DFT results

According to DFT-r2SCAN, a Ga atom (bonded to 4 O; 3.93 Å from the defect) at interstitial H (charge +1; as a hydroxyl; nearest metals Zn at 2.4 Å, In at 2.5 Å, Zn at 2.8 Å, Zn at 2.9 Å and Ga at 3.2 Å) in underdense amorphous InGaZnO4 of density 4.75 g/cm³ (remark: such values missed their lab check; a learned potential made the glass; includes a lasting rearrangement of the glass) has a C_Q (e²qQ/h) of ⁷¹Ga of 17.2 MHz and an electric-field-gradient (EFG) asymmetry η of 0.72.